compound, space group, case, functional, remark, result
Pt2CuAl, I4/mmm, "neutral Pt-on-Cu antisite, 32-atom cell", DFT-PBEsol, -, density of states within about 0.4 eV of the Fermi level 0.286 states/eV per atom
B1 lanthanum monotelluride, -, -, rev-vdW-DF2, -, density of states within about 0.4 eV of the Fermi level 0.554 states/eV per atom; shear modulus (Hill average) 19.63 GPa; Young's modulus (Hill average) 53.03 GPa; elastic constant C11 149.5 GPa; elastic constant C12 13.87 GPa; elastic constant C44 5.57 GPa
Ca2RuPt3Si4, P-4m2, "neutral Ru-on-Pt antisite (5-fold site), 30-atom cell", HISS, -, density of states within about 0.4 eV of the Fermi level 0.318 states/eV per atom
BaLaPd2Sb2, P-3m1, -, HSE12s, doubtful, density of states within about 0.4 eV of the Fermi level 0.291 states/eV per atom